Compound & Symmetry & Method & Stabilization energy of the best altermagnetic state over the best non-altermagnetic state [meV per magnetic atom] \\
\hline
monoclinic CuO & C2/c & r²SCAN+U+rVV10 & -6.8 \\
stoiberite (V2Cu5O10) & - & r²SCAN+U & -1.3 \\
monoclinic NiFeO4H2 & Cc & r²SCAN+U & -14.9 \\
tetragonal Cu2GeO4 & I41/a & r²SCAN+U & -1.0 \\
tetragonal ZrCu2O4 & I41/a & r2SCAN & -0.2 \\
monoclinic RuBi2O5 & P21/c & r2SCAN & -111.7 \\
triclinic Ti14MgO25 & P1 & r²SCAN+U & -0.5 \\
hexagonal CoY & P63/mmc & r2SCAN & -275.1 \\
Ti3O5 & Cmc21 & r²SCAN+U & -7.8 \\
tetragonal WMnO4 & I41md & r²SCAN+U & -1.3 \\
tetragonal ReInFeO6 & P-421m & r2SCAN & -60.6 \\
ZrV2O5 & Cc & r²SCAN+U & -12.1 \\
orthorhombic Mo2LiO4 & Imma & r²SCAN+U & 0.0 \\
monoclinic GeTcO4 & P21/c & r2SCAN & -3.8 \\
tetragonal V4O8PF & P4/n & r²SCAN+U & -4.3 \\
monoclinic CaMnO5As & C2/c & r2SCAN & -4.2 \\
monoclinic OsAlO4 & P21/c & r2SCAN & -53.0 \\
SrMnRuO5 & C2 & r2SCAN & 0.0 \\
tetragonal MnGe2O6 & P42/mnm & r2SCAN & -5.3 \\
monoclinic Mo3Cr2N6 & Cm & r2SCAN & -1.5 \\
orthorhombic NiMnSc & Imma & r2SCAN & -70.4 \\
Sr3VO6 & Cmc21 & r2SCAN & -3.7 \\
h-ScFeO3 & - & r²SCAN+U & 0.0 \\
BiRuO4 & P21/c & r2SCAN & -8.7 \\